| Compound | Space group | Method | E_mix (ref. MnB4 and FeB4, both Pnnm) [meV atom⁻¹] | Voigt-Reuss-Hill Poisson ratio ν_VRH | Longitudinal sound velocity v_l (polycrystalline) [km/s] | S-wave velocity of the polycrystalline material [km/s] | Elastic Debye temperature θ_D [K] |
|---|---|---|---|---|---|---|---|
| FeMnB8 | P2/m | PBEsol | -2.902 | 0.187 | 11.33 | 7.030 | 1202 |